Simulation summary

According to PBEsol, MgHg3SeTe3 (R3m) has a volume of 32.8 Å^3/atom. According to r2SCAN, the (010) monoclinic Ca2ScBiO6 surface (P2_1/c, no. 14) (11.5 Å film) has an IP of 6.28 eV. At the rev-vdW-DF2 level, a tin substitutional on aluminum in tetragonal Ta4NiAl (P4/mcc, no. 124) (1 in 4) shows a DOS within ~0.4 eV of EF of 0.743 states/eV per atom. At the r2SCAN+D3(BJ) level, a neutral vacancy on the copper sublattice (next to 4 Al and 8 Pt) in tetragonal RuPt4Cu2Al (P4/mmm, no. 123) (32-atom cell, from the pure elements) shows an E_form of 0.95 eV. At the r2SCAN level, neutral niobium on the palladium site (site 2 of 4) in tetragonal Hf2NbPd9 (P4/mmm, no. 123) (24-atom cell) shows an average outward displacement of the defect's nearest neighbors of 0.019 Å and a maximum host-atom displacement of 0.066 Å. At the HSE06 level, the (10-10) hexagonal Sc2Co3Al surface (P6_3/mmc, no. 194) (8.7 Å film) (remark: doubtful) shows a net magnetic moment μ of 0.68 μB per atom. At the sX-LDA level, LiSc2NbN4 (Fmm2) shows a theoretical band gap of 1.32 eV. According to optPBE-vdW, hexagonal SrAg4Zn (P-6m2, no. 187) has a DOS within ~0.4 eV of EF of 0.387 states/eV per atom. At the r2SCAN+SOC level, a neutral vacancy on the hafnium sublattice (site 2 of 2) in rhombohedral Hf5TiN6 (R32, no. 155) (48-atom cell) shows a DOS within ~0.4 eV of EF of 0.271 states/eV per atom. At the PBEsol level, HfTiNbN3 (P3m1) shows an incompressibility of 297 GPa. At the r2SCAN+SOC level, a neutral Ru-on-Ga antisite (5-fold site) in LaRuNiGa2 (P4/nmm) (30-atom cell) shows a DOS within ~0.4 eV of EF of 0.697 states/eV per atom. At the HSE06 level, the (100) orthorhombic Cd2STe surface (Pmn2_1, no. 31) (6.5 Å film) shows a theoretical smallest direct gap of 2.458 eV.